non-crystalline In–Ga–Zn oxide with [In]:[Ga]:[Zn] = 5:1:3, O atom (of a hydroxyl; neighbours In at 2.21 Å (which has 6 O), In at 2.24 Å (5 O), In at 2.37 Å (6 O); H at 0.992 Å; 0.99 Å from the defect) at interstitial H (charge +1; as a hydroxyl; nearest metals Ga at 2.5 Å, In at 2.6 Å, In at 2.6 Å, In at 2.9 Å and In at 3.1 Å) | r2SCAN (remark: not checked against measurements; a learned potential made the glass; without the cell's charged background, about 0.2 eV higher per unit of positive charge; with the core hole its sign may differ) | initial-state O 1s core-level binding energy shift relative to the O average in the defect-free film: 0.87 eV | initial-state O 1s core-level shift (CLS) from the same atom's binding energy in the pristine structure: 1.35 eV
thermal ALD of Mo on Mo(110) using MoI4 and B2H6, doses: 10 Pa for 2 s then 100 Pa for 10 s, with 5 s purges | a mean-field microkinetic model on r²SCAN+rVV10//rev-vdW-DF2 (worse than guessing on published processes) (remark: this model missed its lab check; self-limited growth, with solid MoB2 favoured) | net Mo gain per ALD cycle at a substrate temperature of 300 °C: 0.47 atoms/nm²
clean Cu2O(111) surface, C atom (in C13H17HfO; bonded to 3 C and Hf; one of 2 alike) of reacted Hf(MeCp)2Me(OMe) (split into C13H17HfO (on O) and CH3 (on Cu)), surface concentration Γ = 0.81 nm⁻² | r²SCAN on r²SCAN+rVV10 geometries (remark: another termination may be more stable; the surface is metastable, as it has a lower form; includes a rearrangement of the slab; other products may be lower; less sure, as electrons probably drifted into a level that the hole pulls down) | Bader charge of C with the core hole (hole charge included): -1.25 e | screening electrons gained by the adsorbate with the core hole (Bader count, which overstates charge transfer): 0.18
an adlayer of Me-amd on Al/Cu-terminated θ-CuAl2(101), 1.88 nm² cell, Me-amd: N,N'-dimethylacetamidinate | rev-vdW-DF2 | Φ at 0.5 adsorbates per nm²: 3.85 eV | average Bader charge per adsorbate at a coverage of 0.5 nm⁻²: -0.93 e | Φ at 1.1 adsorbates per nm²: 3.31 eV | average Bader charge per adsorbate at a coverage of 1.1 nm⁻²: -0.96 e | Φ at 2.1 adsorbates per nm²: 2.54 eV | average Bader charge per adsorbate at a coverage of 2.1 nm⁻²: -0.99 e